Calculated properties

With r2SCAN+rVV10, we obtain for the (111) face of monoclinic CuRbTe$_2$ (P2$_1$/c) a specific surface energy of 0.26 J m⁻².

With r²SCAN, we obtain for the (10$\bar{1}$1) face of hexagonal CaGa$_6$Y$_2$ (P6/mmm) a specific surface energy of 1.20 J m⁻².

With r²SCAN, we obtain for the (012) surface of CsCuSe4 (P212121) (remark: may be polar) a specific surface energy of 0.21 J m⁻².

With r²SCAN, we obtain for the (11$\bar{2}$0) face of rhombohedral Cd$_2$NiRh$_3$ (R$\bar{3}$m) (spin polarisation off) a specific surface energy of 1.63 J m⁻².